Simulation summary

CdMn5Al4As4Se6 (R3m)
functional: DFT-HSE06
calculated smallest valence-to-conduction band separation at the same k-point: 1.06 eV

YPtSi3 (I4mm)
functional: DFT-r2SCAN
V/N: 17.3 Å3/atom

BAsO3 (Pna21)
functional: DFT-r2SCAN
εs: 4.0

Sc4S3 (Cmmm)
functional: r2SCAN with the coupling to phonons
γ (r2SCAN, with SOC correction if any): 11.28 mJ/(mol K²)

AlCrP2O2N4 (Cm), temperature: 300, grain: 20
functional: DFT-r2SCAN
remark: without scattering by spins
maximum directional lattice thermal conductivity at 300 K from the Boltzmann transport equation with r2SCAN: 90.74 W m-1 K-1
direction-averaged phonon thermal conductivity of the isotopically pure crystal at 300 K from the Boltzmann transport equation with r2SCAN: 65.07 W m-1 K-1
r2SCAN-BTE κl ∥ a at 300 K: 41.03 W m-1 K-1
κph(300 K) parallel to b from the Peierls–Boltzmann equation at the r²SCAN level: 90.74 W m-1 K-1
r2SCAN BTE lattice thermal conductivity along c at 300 K: 63.17 W m-1 K-1

BeCN2 (Pna21)
functional: DFT-HSE06
calculated smallest valence-to-conduction band separation at the same k-point: 7.18 eV
D_calc: 3.36 g/cm^3
decomposition energy (negative if stable): 94 meV atom⁻¹

K2C6F (P-3m1)
functional: DFT-r2SCAN
magnetization M: 0.00 μB per atom

Mn3RhPd2 (C2/m)
functional: DFT-r2SCAN
remark: the magnetic order is undecided
maximum magnetic moment on an individual atom: 4.10 μB
μ_0M_s: 0.00 T
absolute DOS spin polarization at EF: 0.00 %
E(lowest non-FM order) − E(FM): -63 meV per magnetic atom

Pt2TiO6 (P42/mnm)
functional: r2SCAN+U
average sound velocity vm: 3.29 km/s
maximum sound velocity over all directions: 7.34 km/s
minimum acoustic velocity v_min over all propagation directions: 1.36 km/s
acoustic impedance Z (polycrystal): 58.1 MRayl
κ_min (Cahill, 300 K): 1.18 W m-1 K-1

spinel magnesium gallate (Fd-3m)
functional: DD-r2SCANH with spin-orbit coupling
calculated band gap: 6.69 eV

GeW2O6 (P42/mnm), temperature: 300
functional: Boltzmann equation in r2SCAN+U
remark: without scattering by spins
mean phonon thermal conductivity κph at 300 K calculated using r2SCAN with a Hubbard U correction: 14.2 W m-1 K-1
lowest directional κL at 300 K (r2SCAN+U, phonon BTE): 11.48 W m-1 K-1
κ_lat anisotropy ratio (max/min) at 300 K from BTE calculations using r2SCAN with a Hubbard U correction: 1.36

polonium dioxide (P63/mmc)
functional: DFT-r2SCAN
heat of formation: -0.43 eV/atom
experimental value: PoO2 (Fm-3m): formation enthalpy = -60 kcal/mol (298 K)

AuGe4P3 (P-43m)
functional: r2SCAN+rVV10
heat of formation: 0.14 eV/atom

LiAl5S8 (I-4m2)
functional: DFT-r2SCAN
compression modulus: 49 GPa

Al3BN4 (Pmn21), temperature: 300, grain: 20
functional: DFT-HSE06
highest principal lattice thermal conductivity at 300 K from the Peierls–Boltzmann equation with the HSE06 hybrid functional: 125.85 W m-1 K-1
mean phonon thermal conductivity κph at 300 K for isotopically pure material (Boltzmann transport, HSE06): 118.07 W m-1 K-1
HSE06-BTE ratio of four-phonon to total scattering for heat-conducting modes at T = 300 K: 1.0 %
cutoff MFP giving half of the total lattice thermal conductivity at 300 K by the BTE with the HSE06 hybrid functional: 226.6 nm
a-axis lattice thermal conductivity at 300 K (BTE, HSE06): 115.55 W m-1 K-1
lattice thermal conductivity κb at 300 K from HSE06 BTE calculations: 109.92 W m-1 K-1

Ag2Ni2Mn3FePd2(PO4)6 (C2)
functional: r2SCAN+U
heat of formation: -1.98 eV/atom